Simulation summary

compound  space group  method  result
La3In5O12  Ia-3d  HSE06 hybrid DFT  computed bandgap energy 3.7 eV
HgCdSeS  R3m, No. 160  r2SCANh  cell volume per atom 27 Å³/atom
CaY₂S₄  Pnma, No. 62  r2SCAN, without spin-orbit coupling, over all directions  conduction-band effective mass 0.60 m_0
Ni₂Te  P3̄m1, No. 164  r2SCAN+rVV10  formation energy per atom -0.1 eV/atom
BaRh₄As₁₂  Im3̄, No. 204  r2SCAN+rVV10  net magnetic moment μ 0.0 μB per atom
ScInS₃  Cmc2₁, No. 36  DD-r2SCANH with spin-orbit coupling  offset of the lowest direct gap above the band gap computed with DD-r²SCANH 0.09 eV
Mn₆N₅  C2/m, No. 12  r2SCAN meta-GGA  cell volume per atom 10 Å³/atom
HgZn₂Te₃  Cc, No. 9  evGW0  computed bandgap energy 1.7 eV